At the DFT-PBEsol level, a neutral N vacancy (site 3 of 6) in Zr2Ti3CrN6 in Amm2 (24-atom cell, from the pure elements) shows a defect formation energy of 3.22 eV.

According to optB88-vdW, a neutral Ti interstitial in TiSn3S8 in R-3m (24-atom cell, from the pure elements) (remark: doubtful: it includes the strain energy of another functional's geometry) has a defect formation energy of -3.63 eV.

According to r²SCAN+D3(BJ)-ATM, a neutral calcium vacancy (next to 10 Al and 3 Pd) in Al$_4$Ca$_2$CuPd in Amm2 (32 atoms per supercell, pure elements as reference) has a defect formation energy of 2.78 eV.

According to DFT (r2SCAN), a neutral zinc-on-copper antisite defect (site 2 of 2) in AlCu$_6$Zn in P$\bar{6}$m2 (24 atoms per supercell, pure elements as reference) has a defect formation energy of 0.05 eV.

According to MS0, a neutral hydrogen interstitial defect in Al$_4$CoNi$_2$Ti in P4/mmm (32 atoms per supercell, pure elements as reference) (remark: doubtful: it includes the strain energy of another functional's geometry) has a defect formation energy of 0.14 eV.

According to rMS-RPBEl, a neutral silicon vacancy in Ag$_3$SiTe$_4$ in Pmn2$_1$ (32 atoms per supercell, pure elements as reference) (remark: doubtful: it includes the strain energy of another functional's geometry) has a defect formation energy of 1.41 eV.

At the DFT (r2SCAN) level, a neutral manganese-on-iridium antisite defect in HfIr$_2$Mn in Fm$\bar{3}$m (32 atoms per supercell, pure elements as reference) shows a defect formation energy of 1.65 eV.

According to DFT-PBEsol, a neutral oxygen vacancy (site 6 of 6) in La$_2$O$_6$ScY in Pm (30 atoms per supercell, pure elements as reference) has a defect formation energy of 6.22 eV.

According to DFT (LDA), a neutral gallium vacancy (site 1 of 3) in AlAs$_2$Ga in P3m1 (48 atoms per supercell, pure elements as reference) (remark: doubtful: it includes the strain energy of another functional's geometry) has a defect formation energy of 3.49 eV.

According to DFT (r2SCAN), a neutral carbon interstitial defect in As$_4$Ba$_2$Cu$_3$Mg in P$\bar{4}$m2 (30 atoms per supercell, pure elements as reference) has a defect formation energy of 3.60 eV.

According to BLYP, a neutral chromium vacancy in Cr$_2$MnO$_8$Te in Cmmm (24 atoms per supercell, pure elements as reference) (remark: not the ground state; doubtful: it includes the strain energy of another functional's geometry) has a defect formation energy of 5.70 eV.

According to DFT-PBEsol, a neutral hydrogen interstitial defect in BeTe$_2$Zn in P$\bar{4}$m2 (32 atoms per supercell, pure elements as reference) has a defect formation energy of 1.73 eV.

According to hybrid DFT (HSE06), a neutral Mg vacancy (next to 1 Au, 5 La, 4 Mg and 2 Ni) in Mg4La2NiAu in Amm2 (32-atom cell, from the pure elements) (remark: doubtful: it includes the strain energy of another functional's geometry) has a defect formation energy of 1.72 eV.

At the hybrid DFT (HSE06) level, a neutral scandium-on-zirconium antisite defect in AgSc$_2$Zr$_2$ in I4/mmm (25 atoms per supercell, pure elements as reference) (remark: doubtful: it includes the strain energy of another functional's geometry) shows a defect formation energy of -0.01 eV.

According to hybrid DFT (HSE06), a neutral indium-on-lanthanum antisite defect in Ga$_4$InLa$_2$Pt$_3$ in P$\bar{4}$m2 (30 atoms per supercell, pure elements as reference) (remark: doubtful: it includes the strain energy of another functional's geometry) has a defect formation energy of 3.54 eV.

According to r²SCAN+rVV10, a neutral Zn interstitial in LaZnHfAs3 in P21/m (24-atom cell, from the pure elements) has a defect formation energy of 0.72 eV.

At the DFT-PBEsol level, a neutral gold vacancy in Al$_7$Au in Fm$\bar{3}$m (64-atom supercell, Au-rich conditions) (remark: doubtful) shows a defect formation energy of 1.57 eV.

According to rev-vdW-DF2, a neutral Ir vacancy (next to 8 Hf, 4 Ir and 2 Rh) in Hf6Ir5Rh in P-1 (24-atom cell, from the pure elements) (remark: doubtful: it includes the strain energy of another functional's geometry) has a defect formation energy of 2.52 eV.

At the DFT (r2SCAN) level, a neutral nickel-on-palladium antisite defect in In$_2$NiPd in Fm$\bar{3}$m (32 atoms per supercell, pure elements as reference) shows a defect formation energy of 0.83 eV.

According to r²SCAN+rVV10, a neutral Si vacancy (site 5 of 5) in Ge8Si5C3 in Cm (48-atom cell, from the pure elements) has a defect formation energy of 2.57 eV.

At the PET-OMat-S (machine-learned potential) level, a neutral Hf vacancy (site 2 of 3) in YHf5N6 in C2/m (36-atom cell, from the pure elements) shows a defect formation energy of 2.02 eV.

According to DFT (LDA), a neutral hydrogen interstitial in AgHS in C2/m (24 atoms per supercell, pure elements as reference) (remark: doubtful: it includes the strain energy of another functional's geometry) has a defect formation energy of 1.00 eV.

At the DFT (r2SCAN) level, a neutral nitrogen interstitial defect in AgSiSr in I$\bar{4}$m2 (30 atoms per supercell, pure elements as reference) shows a defect formation energy of -1.06 eV.

At the DFT-PBEsol level, a neutral cobalt-on-ruthenium antisite defect in CoNiRuV in Pmmm (32 atoms per supercell, pure elements as reference) shows a defect formation energy of -0.07 eV.